First-principles data

crystal & symmetry & system & functional & calculated band-gap energy [eV] \\
\hline
ordered Ba$_{0.5}$Sr$_{0.5}$ZrO$_3$ & P4/mmm & - & PBEsol & 3.18 \\
intermetallic Co$_5$Pt$_2$Cu & P3m1 & +1.5% biaxial strain in (0001), no Poisson relaxation & PBEsol & 0.00 \\